Simulation summary

Formula, System, Theory, Remark, Result
dimerized Si₀.₅Ge₀.₅(100)-(2×1) with all dimer atoms singly capped by hydrogen, "etch step (*Ge)(*Si)Si(OH)2 + H2O(g) → (*Si)Si(OH)3 + *GeH (H2O breaking the Si-Ge back bond; once the site has reacted with 1 H2O), at the Si that starts bonded to O at 1.64, O at 1.65, Si at 2.36 and Ge at 2.40 Å, whose 2.40 Å bond breaks, 1.22 nm² cell", RPBE//r2SCAN+rVV10, r2SCAN+rVV10 missed its lab check on barriers; one random arrangement of the alloy, activation barrier (from the adsorbed state) 1.31 eV; transition-state energy (relative to the separated reactants) 1.11 eV; reverse barrier 1.17 eV
"Si(100)-(2×1), with one H on each dimer atom", "etch step H2O2(g) → H2O (near the surface, with no covalent bond to it) + O (on the site's own Si and its neighbour Si), with the surface's Si-Si parted (the first reaction of H2O2 near the Si-H end group's bond of (*Si)2(*SiH)SiH), 1.18 nm² cell", RPBE//r2SCAN+rVV10, r2SCAN+rVV10 missed its lab check on barriers; another bond may react more easily, activation barrier (from the adsorbed state) 0.69 eV; transition-state energy (relative to the separated reactants) 0.84 eV; reverse barrier 5.36 eV; overall barrier (largest rise from any state to a later one) 0.84 eV
amorphous SiO2 with 4.1 OH per nm², "reaction O-H* + Ru(cymene)(chd) → O-Ru(chd)(cymene·H)* (Ru(cymene)(chd) = (1,3-cyclohexadiene)(p-cymene)ruthenium), 1.45 nm² cell", rev-vdW-DF2//r2SCAN+rVV10, r2SCAN+rVV10 missed its lab check on barriers; a lower path may exist; one patch of a glass that a learned potential made; the adsorbed and transition states count from slightly different forms of the surface; the reference surface relaxed to a lower form; the slab has a lower form, activation barrier (from the adsorbed state) 1.39 eV
"NH₂/NH-terminated β-Si₃N₄(0001) (6.0 NH₂ nm⁻², 6.0 NH nm⁻²)", "reaction N-H* + Hf(NEtMe)4 → N-Hf(NEtMe)3* + HNEtMe (first ligand exchange), surface cell area 1.50 nm²", ωB97M-V//r2SCAN+rVV10, r2SCAN+rVV10 missed its lab check on barriers, activation barrier (from the adsorbed state) 0.92 eV; transition-state energy (relative to the separated reactants) -0.12 eV; reverse barrier (from the adsorbed products) 0.54 eV
"fluorinated monoclinic HfO2(-111), with 18.3 F per nm²", "ligand transfer F* + Ga(CH3)3 → CH3* + GaF(CH3)2, which hands CH3 to a top Hf atom (originally bonded to 5 F and 3 O), 1.31 nm² cell", RPBE//r2SCAN+rVV10, "r2SCAN+rVV10 missed its lab check on barriers; a lower path may exist; the starting site has a lower form; the surface is metastable, as it has a lower form", "activation barrier (from the adsorbed state) 0.90 eV; transition-state energy (relative to the separated reactants) 1.15 eV; reverse barrier (from the adsorbed products) 0.11 eV; overall barrier (largest rise from any state to a later one, desorption included) 1.15 eV"
hydroxylated alpha-Al₂O₃ (0001) surface with 15.3 bridging OH groups per square nanometre, "reaction O-AlMe2* → O-Al(CH2)* + CH4 (hydrogen transfer between ligands; following O-H* + AlMe3 → O-AlMe2* + CH4; the grafted Al is bonded to one O and one OH of the surface), surface cell area 1.37 nm²", ωB97M-V//r2SCAN+rVV10, not checked against measurements; a lower path may exist, activation barrier 3.10 eV; reverse barrier (from the adsorbed products) 1.21 eV
"SiOCN (amorphous, 11 at% H, model formula Si₄₀O₄₀N₁₈C₁₀H₁₄)", "reaction Si-C + NH3 → Si-NH2 + H-C of one molecule with one Si-C bond, at one 1.98 Å bond picked for a low transition state and for a low product, with the attacked Si bonded to 2 O, 1 N and 1 C, and the leaving C to 2 H and 2 Si at angles of 97°, 109° and 140° to the bond", rev-vdW-DF2 on r2SCAN+rVV10 geometries, "barely checked against measurements; the glass is a bond-switching model; other bonds change too; probably about 0.2 eV too low, to judge by coupled cluster on molecules; includes the molecule's move from another atom, where it may react more easily", activation barrier (from the molecule's lowest state beside the bond) 0.78 eV
H₁₂Si₁₀₈ model of a-Si:H with 10% H, "reaction Si-H + H2 → Si-H + H2 of one molecule with one Si-H bond, reaction at the bond whose TS lies lowest of those examined", rev-vdW-DF2 on r2SCAN+rVV10 geometries, "barely checked against measurements; a learned potential made the glass; probably about 0.2 eV too low, to judge by coupled cluster on molecules; a higher saddle may lie on the way", activation barrier (from the molecule's lowest state beside the bond) 1.94 eV
bilayer-stepped 4H-SiC(0001):H surface, "reaction CH3(g) + H* → CH4(g) (abstraction by a radical) at a surface C atom at a step's edge, surface cell area 2.62 nm²", r2SCAN+rVV10, this method missed its lab check on barriers, "activation barrier (from the adsorbed state) 0.44 eV; transition-state energy (relative to the separated reactants) 0.28 eV; reverse barrier (from the adsorbed products) 0.68 eV; overall barrier (largest rise from any state to a later one, desorption included) 0.44 eV"
adsorbate-free α-MoO₃(010), "etch step ClF3(g) → ClF2 (on 1 O) + F (on 1 Mo) (ClF3 breaking its Cl-F bond), surface unit cell of 1.29 nm²", rev-vdW-DF2//r2SCAN+rVV10, not checked against measurements; the slab may be too thin, activation barrier (from the adsorbed state) 0.45 eV; transition-state energy (relative to the separated reactants) 0.21 eV; reverse barrier 0.03 eV; overall barrier (largest rise from any state to a later one) 0.45 eV
Ru(0001) with a (2×2) overlayer of 0.25 ML O in hcp hollow sites, "reaction Ru(EtCp)2 → C14H17Ru* + H* (by C-H scission, on the surface's metal atoms; Ru(EtCp)2 = bis(ethylcyclopentadienyl)ruthenium), 1.01 nm² surface unit cell", optB88-vdW//r2SCAN+rVV10, r2SCAN+rVV10 missed its lab check on barriers; crowded by its periodic images, activation barrier (from the adsorbed state) 0.46 eV